TiAg2In (space group P4mm, tetragonal); DFT (r2SCAN); phonon-limited resistivity at 300 K: 22.0 μΩ cm
CaPt3Cu2 (space group P6/mmm); PET-OMat-S (machine-learned potential); elastic constant C44: 53.41 GPa; Poisson's ratio (Hill average): 0.300; longitudinal speed of sound in a polycrystal: 4.242 km/s; transverse speed of sound in a polycrystal: 2.268 km/s; elastic Debye temperature: 291.7 K
MgSc2HfO6 (space group R-3, rhombohedral); PET-OMAD-S+D3(BJ) (machine-learned potential); bulk modulus: 127 GPa
W4Rh (space group I4/m, tetragonal); DFT (r2SCAN); formation energy: 0.16 eV per atom
Mg2Pd3Si (space group R-3m); DFT (r2SCAN); density of states within about 0.2 eV of the Fermi level: 0.190 states/eV per atom
Ga2PbBr6 (space group R3, rhombohedral), -3% isotropic strain within the (0001) plane; r²SCAN+D3(BJ) (remark: without LO-TO splitting); highest zone-center phonon: 314 cm⁻¹
RbCoF6 (space group R-3m), on the lattice of RbIrF6; DFT (r2SCAN) (remark: doubtful: two programs disagree under PBEsol); largest spin moment on one atom: 1.462 μB
NaO (space group P-6m2); hybrid DFT (HSE06); calculated band gap: 3.54 eV